Calculations on Ta3V3Sb2 (Pmm2) with WC (remark: doubtful: it includes the strain energy of another functional's geometry) yield a formation energy of -0.08 eV per atom.

Calculations on 4H-carborundum (starting from the P63mc structure) with DFT (PBEsol) yield a formation energy of -0.27 eV per atom. Experimentally, SiC (P63mc) has a formation enthalpy of -66.6 kJ/mol (4H).

Calculations on CdHgSeTe (I-4m2) with TPSS (remark: doubtful: it includes the strain energy of another functional's geometry) yield a formation energy of -0.31 eV per atom.

With PET-OMat-S (machine-learned potential), we obtain for FeMoPBi (Pm) a formation energy of 0.05 eV per atom.

With PET-MAD-S 1.6 (machine-learned potential), we obtain for GaInAsBi (R3m) a formation energy of -0.21 eV per atom.

With DFT (PBEsol), we obtain for RhPtAl<sub>2</sub> (P4/mmm) a formation energy of -1.01 eV per atom.

Calculations on LiSbZr<sub>2</sub>O<sub>6</sub> (P4/mmm) with DFT (PBE) yield a formation energy of -2.28 eV per atom.

With DFT (PBEsol), we obtain for Al<sub>3</sub>PAs<sub>2</sub> (P3m1) a formation energy of -0.47 eV per atom.

Calculations on PbCdSeTe (R3m) with DFT-LDA yield a formation energy of -0.38 eV per atom.

Calculations on Li<sub>2</sub>P<sub>3</sub> (C2/m) with SevenNet-l3i5 (machine-learned potential) yield a formation energy of -0.37 eV per atom.

With r2SCAN meta-GGA, we obtain for VN (vanadium(III) nitride) (P6<sub>3</sub>mc) (remark: doubtful: it includes the strain energy of another functional's geometry) a formation energy of -0.98 eV per atom. Experimentally, VN (Fm-3m) has a formation enthalpy of -52 kcal/mol (298 K).

With SevenNet-l3i5 (machine-learned potential), we obtain for LaYAl<sub>2</sub>O<sub>6</sub> (P4/mmm) a formation energy of -3.25 eV per atom.

With DFT (PBE), we obtain for Ca<sub>3</sub>V<sub>6</sub>Cu<sub>2</sub>Al (C2/m) a formation energy of 0.34 eV per atom.

Calculations on Sc<sub>6</sub>VTe<sub>2</sub> (P-62m) with DFT (PBEsol) yield a formation energy of -0.57 eV per atom.

Calculations on Co<sub>2</sub>AgCu (Cm) with DFT (PBEsol) yield a formation energy of 0.31 eV per atom.

With DFT-LDA, we obtain for HfTi<sub>3</sub>C<sub>3</sub>N (R3m) (remark: doubtful: it includes the strain energy of another functional's geometry) a formation energy of -1.36 eV per atom.

With optB88-vdW, we obtain for Re<sub>2</sub>AuGa (P4/mmm) (remark: doubtful: it includes the strain energy of another functional's geometry) a formation energy of 0.57 eV per atom.

With PBE+D3(BJ), we obtain for ordered Hf<sub>0.75</sub>Ti<sub>0.25</sub>Se<sub>2</sub> (C2/m) a formation energy of -1.27 eV per atom.

Calculations on ordered In<sub>0.75</sub>Ga<sub>0.25</sub>Se (P3m1) with DFT-LDA (remark: doubtful: it includes the strain energy of another functional's geometry) yield a formation energy of -0.47 eV per atom.

Calculations on SrRuO<sub>2</sub>S (P4/mmm) with DFT (PBEsol) yield a formation energy of -1.47 eV per atom.

Calculations on Sc2O3 (P-3m1) with DFT (PBE) (remark: doubtful: it includes the strain energy of another functional's geometry) yield a formation energy of -3.43 eV per atom. Measurements on Sc2O3 (cubic, Ia-3) find a formation enthalpy of -1908 kJ/mol (298 K).

Calculations on LaYSc<sub>2</sub>O<sub>6</sub> (R32) with BLYP (remark: doubtful: it includes the strain energy of another functional's geometry) yield a formation energy of -3.70 eV per atom.

Calculations on Ru<sub>2</sub>CoNi (P2/m) with DFT (PBEsol) yield a formation energy of 0.19 eV per atom.

With DFT (PBE), we obtain for NiPd<sub>3</sub>Ge<sub>4</sub> (Pm) a formation energy of -0.37 eV per atom.

With LAK, we obtain for YInGaP3 (C2/m) (remark: doubtful: it includes the strain energy of another functional's geometry) a formation energy of -0.44 eV per atom.

Calculations on PdCuAuSn (Pmm2) with DFT (PBE) (remark: doubtful: it includes the strain energy of another functional's geometry) yield a formation energy of -0.18 eV per atom.

With DFT (PBEsol), we obtain for PbGe5C6 (P3m1) a formation energy of 0.63 eV per atom.

With MACE-MPA-0 (machine-learned potential), we obtain for ZnGeN<sub>2</sub> (zinc germanium dinitride) (P3m1) a formation energy of -0.09 eV per atom.

Calculations on InGaAlN<sub>3</sub> (P6<sub>3</sub>mc) with DFT-LDA (remark: doubtful: it includes the strain energy of another functional's geometry) yield a formation energy of -0.78 eV per atom.

Calculations on Cr<sub>3</sub>CAs (Cmcm) with DFT (PBE) yield a formation energy of -0.09 eV per atom.

With MACE-MPA-0 (machine-learned potential), we obtain for TiSiO4 (C2) a formation energy of -3.05 eV per atom.

With DFT (PBE), we obtain for Tm<sub>5</sub>V<sub>21</sub>B<sub>4</sub> (P6/mmm) a formation energy of 0.02 eV per atom.